Compound; System; Method; Remark; Result
pristine Ru(0001); "reaction Ru(dmpd)2 → C14H21Ru* + H* (by C-H scission; Ru(dmpd)2 = bis(2,4-dimethylpentadienyl)ruthenium) at a full inhibitor layer of butanethiol (bound by BuSH → C4H9S* + ½ H2; 5.7 per nm²), 1.57 nm² supercell"; rev-vdW-DF2//r2SCAN+rVV10; "not checked against measurements; a surface atom is drawn up, over an unknown barrier; from a constrained structure, not a true saddle"; "transition-state energy relative to the separated reactants 6.08 eV; activation barrier from the adsorbed state 6.56 eV; change in transition-state energy on inhibition, inhibited minus uninhibited, most favourable site on each surface 9.04 eV"
amorphous SiO2 surface with an OH density of 4.1 nm⁻²; "reaction O-[C3H9Si]* + CoCp2 → O-Co(C5H5)* + [C3H9Si]C5H5 (CoCp2 = bis(cyclopentadienyl)cobalt) at a full inhibitor layer of (dimethylamino)trimethylsilane (bound by SiMe3(NMe2) + H* → SiC3H9* + C2H7N; 2.8 per nm²), 1.45 nm² supercell"; rev-vdW-DF2//r2SCAN+rVV10; "not checked against measurements; from a constrained structure, not a true saddle; one patch of a glass that a learned potential made; the slab has a lower form"; "transition-state energy relative to the separated reactants 3.10 eV; activation barrier from the adsorbed state 3.54 eV"
pristine W(110); "reaction Hf(NMe2)4 → C8H23HfN4* + H* (by C-H scission; Hf(NMe2)4 = tetrakis(dimethylamido)hafnium) at a full inhibitor layer of butylphosphonic acid (bound by BuPO3H2 → PC4H10O3* + ½ H2; 5.4 per nm²), 1.48 nm² supercell"; rev-vdW-DF2//r2SCAN+rVV10; "not checked against measurements; a structure isn't fully relaxed; from a constrained structure, not a true saddle"; "transition-state energy relative to the separated reactants 8.30 eV; activation barrier from the adsorbed state 8.94 eV; change in transition-state energy on inhibition, inhibited minus uninhibited, most favourable site on each surface 11.34 eV"
amorphous Al2O3 surface with an OH density of 7.2 nm⁻²; reaction O-H* + MoCl5 → O-MoCl4* + HCl, 1.11 nm² supercell; optB88-vdW//r2SCAN+rVV10; "r2SCAN+rVV10 missed its lab check on barriers; a higher saddle may lie on the way; one patch of a glass that a learned potential made; other bonds change too; the slab has a lower form"; transition-state energy relative to the separated reactants -1.23 eV
amorphous Si3N4 with 4.3 NH2 and 4.3 NH per nm²; "reaction N-H* + Hf(NMe2)4 → N-Hf(NMe2)3* + HNMe2 (Hf(NMe2)4 = tetrakis(dimethylamido)hafnium) at a full inhibitor layer of pivalic acid (bound by tBuCOOH + NH2* → C5H9O2* + NH3; 3.4 per nm²), less one molecule per cell,, 1.16 nm² cell"; ωB97M-V//r2SCAN+rVV10; "not checked against measurements; its edge-sharing tetrahedra may be unusually reactive; one patch of a glass that a learned potential made; the slab has a lower form"; "transition-state energy relative to the separated reactants 1.50 eV; activation barrier from the adsorbed state 2.34 eV; change in transition-state energy on inhibition, inhibited minus uninhibited, most favourable site on each surface 2.49 eV; ΔE_rxn (separated reactants → adsorbed products) 0.80 eV; reaction energy between isolated reactants and isolated products 0.52 eV"